First-principles data

r²SCAN with spin–orbit coupling run on Bi2InTaO7 in Imma finished: valence spin splitting = 0.00 meV, valence spin splitting coefficient α = 0.00 eV Å, conduction spin splitting = 0.00 meV, conduction spin splitting coefficient α = 0.00 eV Å